Relaxed structures from a DFT study of an As vacancy near the interface of Al2O3 on In0.5Ga0.5As(110)

They can include metastable forms and reference structures, such as a clean host or a free molecule. Learned potentials proposed many of the starting structures, and made any amorphous part.

A periodic cell (Al60As53Ga30H4In24O90, charge -1), relaxed in r2SCAN:
261
Lattice="11.849 0 0 0 12.4576 0 0.4713 -0.3127 30.4117" pbc="T T T"
As 1.586 4.119 0.235
As 1.602 8.232 0.211
As 7.356 8.271 0.198
As 1.599 12.422 0.34
As 7.803 4.164 0.448
Ga 3.051 6.174 0.528
Ga 9.064 1.929 0.675
Ga 8.896 6.468 0.686
Ga 8.927 10.055 0.736
As 7.711 12.304 0.821
Ga 2.702 2.083 0.93
Ga 2.703 10.292 0.875
H 8.509 12.311 2.109
In 0.2 4.114 2.481
In 6.089 4.153 2.524
In 0.255 8.214 2.474
In 6.042 8.193 2.494
In 0.144 12.344 2.542
As 4.401 6.15 2.616
As 10.416 6.194 2.596
As 4.388 10.242 2.648
As 10.456 2.016 2.679
As 4.418 2.108 2.668
As 10.413 10.232 2.671
In 5.82 12.393 2.742
As 7.594 8.205 4.63
Ga 8.977 1.99 4.711
As 1.646 4.087 4.721
As 7.63 4.074 4.65
Ga 3.094 6.117 4.714
Ga 9.006 6.154 4.675
As 1.714 8.192 4.659
Ga 3.052 10.277 4.745
Ga 8.957 10.283 4.7
As 1.705 12.365 4.668
As 7.566 12.377 4.726
Ga 3.031 2.029 4.761
In 6.01 8.177 6.748
In 11.928 8.207 6.719
As 10.329 10.294 6.745
As 4.385 1.994 6.827
As 10.345 1.956 6.781
In 6.028 4.041 6.755
As 4.405 6.098 6.791
As 10.344 6.125 6.753
As 4.429 10.273 6.787
In 0.108 12.354 6.758
In 11.937 4.048 6.884
In 6.002 12.375 6.852
As 7.667 4.006 8.805
Ga 2.996 6.085 8.846
Ga 9.005 6.093 8.845
As 1.661 8.189 8.803
As 7.636 8.175 8.805
Ga 3.018 10.277 8.834
Ga 8.963 10.274 8.823
Ga 9.013 1.93 8.89
Ga 2.982 2.027 8.903
As 1.663 12.359 8.856
As 7.576 12.351 8.936
As 1.567 4.055 9.093
As 4.505 6.09 10.785
In 6.054 3.973 10.852
As 10.331 6.02 10.935
In 11.92 8.111 10.902
In 6.017 8.21 10.867
As 4.382 10.236 10.885
As 10.334 10.225 10.859
In 5.888 -0.085 11.007
As 10.347 1.903 10.98
As 4.307 2.021 10.983
In 11.981 12.276 11.02
In 11.965 3.962 11.474
Ga 8.864 10.265 12.844
As 1.883 -0.106 12.95
Ga 3.298 5.838 12.905
Ga 8.871 6.058 12.938
As 1.77 7.918 12.898
Ga 8.913 1.894 13.02
Ga 3.308 3.165 13.028
As 7.557 8.158 12.966
Ga 2.996 10.157 12.952
As 7.492 12.322 13.049
As 7.515 3.98 13.05
In 12.043 3.935 14.533
In 11.791 8.093 14.767
As 10.256 10.182 14.811
In 11.909 12.193 14.763
As 10.328 5.948 14.912
As 10.469 1.886 14.969
As 4.425 10.256 15.036
As 4.364 1.993 15.079
As 4.434 6.118 15.059
In 6.007 8.191 15.079
In 6.102 -0.089 15.313
In 6.005 4.002 15.266
Ga 2.526 6.346 16.609
Ga 2.698 9.964 16.761
Ga 2.759 1.988 16.946
Ga 8.939 10.238 16.874
As 7.965 3.755 17.048
As 1.396 4.169 17.033
Ga 9.021 5.968 17
As 1.596 12.242 16.961
As 1.035 8.196 17.057
As 7.61 8.029 17.172
Ga 9.643 1.712 17.299
As 7.8 -0.061 17.386
O 3.49 6.666 18.238
H 3.437 9.481 18.207
O 10.362 10.03 18.252
O 10.83 2.84 18.441
H 7.282 3.817 18.411
O 9.972 5.565 18.832
O 3.401 1.494 18.868
O 10.471 0.524 18.998
Al 11.344 4.464 19.025
O 4.972 4.142 19.076
Al 11.03 11.388 19.146
Al 2.132 0.177 19.273
Al 3.847 8.025 19.33
Al 3.807 5.392 19.37
Al 7.074 8.495 19.596
O 5.265 9.113 19.552
Al 9.768 9.16 19.696
O 8.081 9.926 19.657
O 0.808 11.223 19.768
Al 11.185 1.862 19.939
Al 4.019 2.759 19.928
O 8.804 7.717 19.868
O 6.3 11.629 20.062
O 1.122 1.403 20.25
O 2.772 4.16 20.162
Al 9.009 6.078 20.225
O 3.254 11.303 20.194
Al 6.249 4.088 20.312
O 2.293 8.403 20.297
Al 4.913 10.653 20.349
O 5.936 2.367 20.377
O 0.703 5.743 20.351
O 4.555 6.663 20.38
O 7.351 5.455 20.493
Al 1.929 10.138 20.515
O 11.304 8.597 20.646
Al 6.334 0.747 20.731
O 10.971 3.651 20.712
O 10.096 10.807 20.73
Al 8.129 11.262 20.725
Al 0.804 7.44 20.83
O 8.066 0.596 21.083
Al 1.658 4.667 21.439
O 6.743 8.005 21.379
Al 5.909 6.414 21.519
O 3.565 2.216 21.631
O 10.688 1.236 21.663
Al 1.88 1.838 21.767
O 5.407 4.592 21.822
O 9.839 5.98 21.846
Al 11.211 10.01 21.934
O 5.263 0.471 22.057
O 1.223 10.017 22.137
O 5.007 10.237 22.113
Al 9.033 1.462 22.212
Al 10.235 4.254 22.208
O 7.782 10.549 22.368
O 1.159 3.253 22.494
Al 6.495 9.302 22.53
O 8.77 3.196 22.589
O 2.625 5.494 22.666
O 0.581 7.121 22.663
O 1.442 0.553 22.936
Al 11.495 0.471 23.03
Al 4.836 2.034 22.956
Al 10.643 7.21 22.963
O 5.183 6.662 23.107
O 10.445 8.939 23.149
Al 4.783 11.668 23.228
Al 4.324 5.089 23.272
O 11.06 11.295 23.275
O 8.955 0.495 23.697
O 11.15 4.439 23.695
Al 1.983 9.72 23.697
O 2.902 8.237 23.808
O 6.469 2.032 23.867
Al 1.969 6.675 23.87
Al 7.978 11.439 23.921
O 4.295 3.481 24.004
O 4.107 0.8 24.131
Al 7.628 3.36 24.087
O 3.219 10.959 24.122
O 6.167 8.779 24.161
O 6.28 11.752 24.182
O 11.205 1.609 24.343
Al 0.486 3.05 24.269
Al 4.542 7.701 24.365
Al 2.367 0.614 24.466
O 6.956 4.814 24.63
O 10.143 6.772 24.596
Al 10.734 10.088 24.569
O 2.08 2.292 24.936
O 3.611 6.075 24.868
O 0.714 9.732 24.894
O 8.878 10.327 24.934
Al 6.039 0.744 25.248
Al 9.536 1.333 25.214
Al 11.248 5.392 25.234
O 8.848 2.974 25.332
O 0.923 6.45 25.362
Al 3.715 2.849 25.541
O 12.101 3.892 25.831
Al 6.569 8.559 25.88
O 2.068 -0.141 26.025
O 7.741 0.536 25.952
Al 3.334 11.079 25.961
O 7.546 7.065 26.059
Al 9.297 7.09 26.137
O 4.832 8.224 26.092
O 5.026 1.856 26.316
Al 6.872 5.364 26.265
O 10.787 10.368 26.346
O 4.94 11.51 26.296
Al 3.794 5.665 26.602
O 3.007 4.04 26.709
O 10.225 5.705 26.742
O 2.532 9.761 26.811
Al 0.664 9.994 26.752
Al 9.002 10.152 26.765
O 10.118 1.473 26.865
O 7.154 9.872 26.903
O 5.386 5.494 27.041
Al 9.005 3.102 27.139
Al 1.196 6.866 27.116
Al 1.334 3.716 27.218
O 9.469 8.424 27.273
O 2.914 7.013 27.404
O 7.749 4.36 27.466
Al 3.755 8.613 27.487
O 12.163 8.324 27.568
Al 7.934 0.391 27.717
Al 5.771 10.781 27.676
Al 1.769 0.372 27.8
O 0.958 2.029 27.806
O 0.767 5.314 27.929
O 0.508 11.509 27.946
O 9.094 11.518 27.964
Al 4.966 1.264 28.07
O 3.399 0.6 28.246
Al 11.099 1.907 28.247
O 6.294 -0.071 28.281
O 8.065 2.041 28.26
O 10.418 3.56 28.303
Al 10.878 5.26 28.338
O 4.763 9.614 28.456
Al 10.679 8.296 28.618
Al 6.972 3.369 28.843
Al 10.737 11.526 28.792
O 5.445 2.632 28.991
O 10.523 6.648 29.343
O 10.705 0.753 29.502
O 10.586 9.854 29.489
H 4.578 5.848 29.776

A periodic cell (Al60As53Ga30H4In24O90, charge -1), relaxed in r2SCAN:
261
Lattice="11.849 0 0 0 12.4576 0 0.4713 -0.3127 30.4117" pbc="T T T"
As 1.623 4.171 0.196
As 1.616 8.3 0.205
As 7.368 8.307 0.192
As 1.628 0.036 0.342
As 7.806 4.185 0.446
Ga 3.069 6.243 0.501
Ga 9.066 1.947 0.684
Ga 8.903 6.492 0.671
Ga 8.948 10.072 0.737
As 7.719 12.328 0.828
Ga 2.741 2.151 0.928
Ga 2.717 10.357 0.879
H 8.522 12.328 2.113
In 0.217 4.18 2.429
In 6.102 4.221 2.528
In 0.269 8.281 2.468
In 6.053 8.269 2.485
In 0.169 12.418 2.542
As 4.417 6.226 2.585
As 10.429 6.256 2.584
In 5.833 0.006 2.747
As 10.472 2.083 2.676
As 4.432 2.179 2.691
As 4.396 10.316 2.662
As 10.437 10.303 2.667
As 7.616 8.307 4.611
As 1.712 0.002 4.686
As 7.583 0.01 4.728
Ga 8.989 2.08 4.713
As 1.667 4.184 4.662
As 7.646 4.164 4.654
Ga 3.108 6.221 4.673
Ga 9.017 6.248 4.665
As 1.721 8.291 4.66
Ga 8.979 10.381 4.693
Ga 3.043 2.121 4.783
Ga 3.069 10.375 4.767
As 4.458 6.226 6.716
In 6.042 8.311 6.729
In 11.921 8.327 6.717
In 11.953 0.016 6.771
As 10.34 2.083 6.797
In 6.053 4.146 6.766
In 11.929 4.167 6.781
As 10.332 6.241 6.752
As 4.46 10.405 6.808
As 10.317 10.416 6.76
In 6.047 0.056 6.872
As 4.404 2.102 6.857
Ga 3.053 6.207 8.735
As 1.671 8.298 8.784
As 7.634 8.316 8.812
Ga 8.927 10.444 8.834
As 1.673 0 8.868
Ga 3.007 2.108 8.948
As 1.645 4.174 8.893
As 7.603 4.151 8.884
Ga 8.987 6.221 8.852
Ga 3.034 10.374 8.851
As 7.604 0.107 8.98
Ga 9.079 2.153 8.965
As 4.397 6.204 10.776
In 11.864 8.371 10.843
In 5.931 4.086 10.947
As 10.372 6.206 10.902
In 6.01 8.258 10.881
As 4.441 10.362 10.889
As 10.283 10.451 10.867
In 5.878 0.093 11.031
In 11.91 0.073 10.962
As 10.539 2.314 11.03
As 4.177 2.128 11.145
In 0.562 4.52 11.337
Ga 2.699 6.09 12.573
Ga 8.978 6.095 12.949
As 1.665 8.31 12.866
Ga 8.812 10.336 12.861
Ga 8.995 2.009 12.976
As 7.544 4.058 13.02
As 7.574 8.164 12.973
Ga 3.129 10.294 12.977
As 1.695 12.291 13.018
As 7.522 -0.016 13.06
Ga 2.737 2.058 13.36
In 0.651 3.645 14.657
As 4.126 6.015 14.739
As 10.547 5.775 14.839
In 11.758 8.074 14.787
As 10.19 10.138 14.836
In 11.78 12.173 14.937
As 10.491 1.959 14.954
In 5.891 8.023 15.005
In 5.879 4.04 15.093
As 4.488 10.233 15.07
As 4.438 1.878 15.217
In 6.2 -0.121 15.386
Ga 2.519 6.291 16.593
Ga 2.717 9.909 16.758
As 7.863 3.793 16.924
Ga 9.104 5.911 16.898
Ga 8.909 10.185 16.912
As 1.636 12.189 16.977
Ga 2.836 1.91 17.062
As 7.58 7.936 17.109
As 1.044 8.15 17.061
Ga 9.545 1.796 17.217
As 1.478 4.087 17.229
As 7.855 -0.069 17.451
O 3.573 6.612 18.17
H 3.461 9.431 18.197
H 7.244 3.925 18.305
O 10.363 9.941 18.257
O 10.749 2.748 18.43
O 9.982 5.484 18.792
O 3.428 1.398 18.934
Al 11.325 4.355 19.01
O 10.483 0.413 19.066
O 4.991 4.054 19.083
Al 11.037 11.293 19.166
Al 2.126 0.091 19.311
Al 3.815 5.312 19.315
Al 3.87 7.949 19.31
O 5.281 9.042 19.541
Al 7.086 8.411 19.572
O 8.085 9.847 19.646
Al 9.777 9.076 19.705
O 8.81 7.633 19.829
O 0.822 11.129 19.776
Al 11.161 1.77 19.939
Al 4.035 2.694 19.971
O 6.309 11.561 20.063
O 2.811 4.101 20.19
Al 9.025 5.995 20.193
O 3.265 11.22 20.205
O 1.118 1.333 20.26
Al 6.257 4.022 20.331
O 2.313 8.321 20.285
O 5.951 2.303 20.417
O 0.729 5.68 20.38
O 4.558 6.579 20.351
Al 4.927 10.577 20.351
O 7.368 5.377 20.477
Al 1.948 10.05 20.524
Al 6.341 0.674 20.748
O 10.957 3.575 20.694
O 11.313 8.512 20.659
O 10.098 10.706 20.742
Al 8.142 11.188 20.715
Al 0.823 7.368 20.847
O 8.07 0.518 21.106
O 6.756 7.93 21.362
Al 1.688 4.612 21.452
Al 5.903 6.352 21.507
O 10.689 1.189 21.692
O 3.563 2.152 21.663
Al 1.872 1.783 21.775
O 5.426 4.539 21.836
O 9.853 5.915 21.827
Al 11.225 9.936 21.943
O 5.256 0.398 22.063
O 1.24 9.936 22.144
O 5.022 10.161 22.114
Al 9.032 1.403 22.227
Al 10.243 4.188 22.201
O 7.794 10.472 22.361
O 1.155 3.201 22.496
Al 6.51 9.223 22.522
O 8.77 3.139 22.596
O 2.642 5.431 22.693
O 0.595 7.062 22.68
O 1.444 0.5 22.952
Al 4.843 1.965 22.973
Al 10.652 7.144 22.956
Al 11.495 0.415 23.051
O 5.18 6.621 23.092
O 10.458 8.874 23.161
Al 4.795 11.592 23.235
Al 4.346 5.035 23.289
O 11.074 11.232 23.273
O 8.965 0.431 23.712
O 11.148 4.38 23.698
Al 1.997 9.661 23.711
O 2.913 8.177 23.821
O 6.478 1.967 23.87
Al 1.981 6.619 23.879
Al 7.99 11.369 23.908
O 4.312 3.424 24.014
Al 7.623 3.307 24.094
O 3.243 10.889 24.13
O 4.119 0.736 24.151
O 6.187 8.716 24.161
O 6.297 11.689 24.181
Al 0.487 2.999 24.277
O 11.211 1.552 24.367
Al 4.556 7.649 24.37
Al 2.374 0.58 24.475
O 6.939 4.758 24.639
O 10.144 6.712 24.59
Al 10.747 10.033 24.573
O 2.092 2.255 24.943
O 3.642 6.024 24.884
O 0.725 9.68 24.904
O 8.891 10.268 24.934
Al 9.529 1.28 25.228
Al 11.252 5.342 25.235
Al 6.036 0.673 25.263
O 8.847 2.927 25.339
O 0.931 6.401 25.366
Al 3.727 2.809 25.554
O 12.109 3.848 25.838
Al 6.582 8.517 25.883
O 2.076 -0.186 26.027
O 7.746 0.494 25.968
Al 3.354 11.044 25.966
O 7.555 7.02 26.062
Al 9.306 7.048 26.133
O 4.845 8.189 26.095
O 5.042 1.819 26.326
Al 6.876 5.321 26.272
O 10.801 10.344 26.348
O 4.963 11.488 26.295
Al 3.809 5.626 26.619
O 3.018 4.002 26.72
O 10.231 5.667 26.745
O 2.547 9.729 26.817
Al 0.678 9.964 26.756
Al 9.013 10.118 26.765
O 10.118 1.436 26.879
O 7.165 9.834 26.902
Al 9.011 3.061 27.146
O 5.4 5.456 27.069
Al 1.203 6.832 27.112
Al 1.343 3.684 27.228
O 9.483 8.389 27.265
O 2.921 6.979 27.407
O 7.759 4.321 27.469
Al 3.767 8.577 27.491
O 12.174 8.291 27.569
Al 7.946 0.359 27.732
Al 5.789 10.748 27.678
Al 1.78 0.337 27.807
O 0.968 1.995 27.813
O 0.77 5.286 27.931
O 0.523 11.474 27.957
O 9.103 11.482 27.969
Al 4.981 1.228 28.077
O 3.416 0.556 28.235
O 6.306 -0.107 28.294
Al 11.109 1.874 28.253
O 8.071 2.009 28.279
O 10.426 3.526 28.31
Al 10.883 5.229 28.341
O 4.775 9.585 28.454
Al 10.689 8.272 28.614
Al 6.976 3.342 28.848
Al 10.749 11.5 28.79
O 5.451 2.595 29.008
O 10.527 6.624 29.342
O 10.717 0.723 29.508
O 10.6 9.83 29.489
H 4.591 5.927 29.746

A periodic cell (Al60As53Ga30H4In24O90, charge -1), relaxed in r2SCAN:
261
Lattice="11.849 0 0 0 12.4576 0 0.4713 -0.3127 30.4117" pbc="T T T"
As 1.612 4.154 0.184
As 1.621 8.26 0.181
As 7.35 8.264 0.18
As 1.618 0.005 0.303
As 7.807 4.155 0.435
Ga 3.075 6.209 0.498
Ga 9.059 1.914 0.67
Ga 8.893 6.46 0.669
Ga 8.926 10.03 0.731
Ga 2.754 2.123 0.845
Ga 2.725 10.326 0.816
As 7.718 12.291 0.805
H 8.529 12.298 2.086
In 0.222 4.148 2.427
In 0.272 8.243 2.443
In 6.107 4.191 2.509
In 6.047 8.23 2.475
In 0.161 12.373 2.501
As 10.479 2.048 2.645
As 4.445 2.145 2.592
As 4.416 6.186 2.592
As 10.432 6.222 2.566
As 4.4 10.286 2.602
As 10.432 10.259 2.643
In 5.838 -0.028 2.712
As 1.726 -0.038 4.621
As 7.656 4.138 4.627
Ga 9.031 6.216 4.643
As 1.743 8.247 4.622
As 7.615 8.265 4.597
As 7.596 -0.02 4.685
Ga 3.063 2.08 4.672
Ga 9.001 2.053 4.672
As 1.672 4.137 4.666
Ga 3.111 6.169 4.683
Ga 3.076 10.336 4.699
Ga 8.98 10.341 4.668
In 0.132 -0.024 6.713
As 10.377 2.046 6.734
As 4.423 2.067 6.722
In 6.057 4.118 6.731
As 10.37 6.202 6.719
In 6.038 8.245 6.713
In 0.106 8.279 6.674
As 4.472 10.354 6.73
As 10.363 10.363 6.704
In 6.048 0.003 6.814
In 0.119 4.131 6.826
As 4.427 6.173 6.761
As 1.717 0.007 8.79
Ga 3.061 2.132 8.799
Ga 9.058 2.069 8.84
As 7.669 4.124 8.802
Ga 2.993 6.191 8.791
Ga 9.055 6.172 8.827
As 7.67 8.249 8.769
As 1.689 8.303 8.763
Ga 3.065 10.378 8.768
Ga 8.992 10.357 8.77
As 7.67 -0.005 8.864
As 1.611 4.147 9.023
As 4.472 6.181 10.777
In 6.054 8.297 10.831
In 11.906 8.263 10.821
As 4.465 10.37 10.787
As 10.326 10.355 10.827
In 11.946 -0.029 10.87
In 5.99 0.058 10.915
As 4.368 2.116 10.853
As 10.434 2.115 10.913
In 6.067 4.072 10.886
As 10.409 6.125 10.916
In 0.29 4.129 11.455
Ga 3.33 6.586 12.845
Ga 3.109 10.342 12.844
Ga 8.887 10.387 12.842
As 1.689 -0.129 12.936
Ga 8.999 2.01 12.935
Ga 8.99 6.238 12.944
As 1.664 8.31 12.901
As 7.564 0.012 13.025
As 7.639 4.13 12.985
As 7.581 8.266 12.95
Ga 3.958 0.922 13.089
In 0.314 4.111 14.522
As 4.582 10.448 14.845
In 11.819 -0.131 14.884
As 10.508 2.094 14.892
As 10.221 10.286 14.863
As 10.46 6.139 14.951
As 4.353 6.153 14.976
In 5.978 8.254 15.042
In 11.904 8.327 14.995
In 6.018 4.068 15.06
As 4.48 2.023 15.305
In 6.274 0.042 15.387
Ga 2.552 6.46 16.672
Ga 3.053 10.395 16.726
As 1.601 -0.04 16.927
As 7.922 3.885 16.946
Ga 8.918 10.269 16.934
Ga 9.063 6.036 16.978
Ga 2.812 2.083 17.065
As 1.397 4.277 17.075
Ga 9.576 1.897 17.172
As 7.568 8.052 17.154
As 1.43 8.549 17.152
As 7.904 0.027 17.479
H 4.033 10.534 17.972
H 7.195 3.957 18.276
O 3.55 6.578 18.311
O 10.331 9.943 18.288
O 10.817 2.768 18.424
O 9.971 5.52 18.845
O 3.398 1.393 18.96
Al 11.324 4.395 19.019
O 10.452 0.427 19.12
O 4.986 4.019 19.145
Al 10.982 11.302 19.205
Al 2.091 0.105 19.293
Al 3.788 5.234 19.387
Al 3.842 7.798 19.552
Al 7.029 8.401 19.594
O 5.141 8.981 19.553
Al 9.73 9.063 19.72
O 8.034 9.834 19.672
O 0.786 11.132 19.736
O 8.753 7.623 19.878
Al 11.154 1.784 19.956
Al 4.027 2.641 20.008
O 6.257 11.528 20.054
O 2.756 4.035 20.198
Al 8.998 5.988 20.243
O 1.093 1.326 20.284
Al 4.843 10.572 20.3
O 3.188 11.233 20.26
O 5.939 2.262 20.439
Al 6.248 3.976 20.397
O 0.719 5.665 20.39
O 2.292 8.317 20.354
O 7.346 5.35 20.537
O 4.514 6.456 20.503
Al 1.88 10.06 20.535
O 10.933 3.578 20.705
O 11.278 8.492 20.667
Al 8.102 11.161 20.749
Al 6.305 0.631 20.758
O 10.054 10.684 20.768
Al 0.782 7.349 20.886
O 8.032 0.479 21.128
O 6.679 7.912 21.374
Al 1.654 4.573 21.475
Al 5.926 6.286 21.594
O 10.665 1.188 21.719
O 3.541 2.141 21.705
Al 1.852 1.753 21.8
O 5.44 4.467 21.917
O 9.824 5.892 21.865
Al 11.174 9.91 21.968
O 5.224 0.378 22.077
O 4.97 10.148 22.087
Al 9.001 1.371 22.237
Al 10.213 4.155 22.224
O 1.18 9.923 22.154
O 7.751 10.442 22.383
O 1.124 3.17 22.522
Al 6.444 9.218 22.53
O 8.734 3.109 22.604
O 2.618 5.397 22.706
O 0.561 7.032 22.703
O 1.415 0.469 22.973
Al 4.821 1.939 23.005
Al 10.62 7.113 22.992
Al 11.464 0.39 23.067
O 5.185 6.562 23.165
O 10.418 8.842 23.18
Al 4.75 11.564 23.228
Al 4.316 4.992 23.333
O 11.029 11.207 23.292
O 8.931 0.4 23.722
O 11.115 4.345 23.722
Al 1.96 9.631 23.714
O 2.88 8.145 23.82
O 6.448 1.929 23.895
Al 1.953 6.581 23.903
Al 7.949 11.343 23.933
Al 7.594 3.267 24.108
O 4.281 3.389 24.062
O 3.209 10.853 24.138
O 4.088 0.7 24.172
O 6.127 8.706 24.169
O 6.251 11.649 24.185
Al 0.457 2.962 24.304
O 11.184 1.515 24.392
Al 4.517 7.62 24.396
Al 2.342 0.546 24.498
O 6.933 4.728 24.648
O 10.114 6.68 24.618
Al 10.709 10.005 24.591
O 3.586 5.995 24.906
O 0.69 9.65 24.91
O 8.852 10.233 24.95
O 2.06 2.219 24.968
Al 9.499 1.24 25.239
Al 5.992 0.623 25.281
Al 11.219 5.305 25.26
O 8.818 2.885 25.35
O 0.895 6.367 25.383
Al 3.694 2.767 25.593
O 12.079 3.813 25.862
Al 6.546 8.492 25.889
O 2.051 -0.225 26.048
O 7.711 0.438 25.973
Al 3.325 11.005 25.974
O 7.518 6.995 26.066
O 4.811 8.156 26.118
Al 9.269 7.012 26.154
O 5.02 1.783 26.346
Al 6.848 5.291 26.278
O 4.934 11.454 26.308
O 10.766 10.305 26.362
Al 3.772 5.588 26.64
O 2.986 3.966 26.75
O 10.191 5.627 26.764
O 2.517 9.69 26.824
Al 0.648 9.93 26.764
Al 8.977 10.081 26.78
O 10.079 1.388 26.891
O 7.129 9.8 26.918
O 5.368 5.417 27.065
Al 1.172 6.798 27.13
Al 8.98 3.028 27.154
Al 1.312 3.648 27.258
O 9.448 8.353 27.281
O 2.89 6.942 27.426
O 7.73 4.292 27.477
Al 3.731 8.544 27.516
O 12.142 8.258 27.573
Al 7.92 0.322 27.737
Al 5.757 10.717 27.695
Al 1.757 0.294 27.841
O 0.942 1.954 27.826
O 0.735 5.254 27.945
O 0.492 11.432 27.959
O 9.072 11.444 27.981
Al 4.965 1.2 28.094
O 3.398 0.538 28.239
O 6.28 -0.141 28.309
Al 11.082 1.833 28.252
O 8.032 1.976 28.277
O 10.4 3.485 28.313
Al 10.85 5.189 28.356
O 4.736 9.562 28.476
Al 10.662 8.237 28.621
Al 10.72 11.462 28.795
Al 6.949 3.314 28.858
O 5.424 2.569 29.028
O 10.509 6.591 29.349
O 10.697 0.685 29.51
O 10.58 9.793 29.491
H 4.613 5.89 29.757
